Q: What does LDA give for manganese platinum sulfide (MnPtS₄) (P2/m) (remark: doubtful: it includes the strain energy of another functional's geometry)?
A: The formation energy is -0.50 eV/atom.

Q: What does HSE06 give for TaSi₃Ge₄ (P4̄3m) (remark: doubtful: it includes the strain energy of another functional's geometry)?
A: The formation energy is 0.45 eV/atom.

Q: What does HSE03 give for the (001) surface of VSiO3 (C2/c) (7.4 Å film) (remark: not the ground state)?
A: The net magnetic moment is 0.47 μB/atom.

Q: What does PBEsol give for the (0001) surface of Ba₃Sr₃Ca intermetallic (P6₃/m) (thickness t = 6.9 Å)?
A: The surface energy is 0.39 J/m2.